| Compound | Space group | Method | Result |
|---|---|---|---|
| Rb2SiAs2 | #72 | HSE06 | calculated minimum direct energy gap 2.06 eV |
| ScMo2O6 | #14 | r²SCAN | incompressibility 225 GPa |
| SrAgTeF | #129 | r²SCAN | modulus of rigidity 23 GPa; Young's modulus E 60 GPa |
| YFe4B | #191 | r²SCAN | mass density 6.81 g/cm3; energy relative to competing phases 22 meV atom⁻¹; cohesive energy Ec 4.99 eV/atom; total density of states (TDOS) at EF 0.39 per eV per atom |
| VMn3P4 | #6 | r²SCAN | heat of formation -0.64 eV/atom |
| TaMoN | #129 | isotropic Eliashberg theory in r²SCAN | superconducting critical temperature Tc (isotropic Migdal–Eliashberg, r2SCAN) 0.5 K |
| PbMg2Cl6 | #162 | r²SCAN | mass density 3.21 g/cm3; energy relative to competing phases 52 meV atom⁻¹; cohesive energy Ec 3.42 eV/atom |
| TiAl2 | Cmmm | r²SCAN | incompressibility 118 GPa |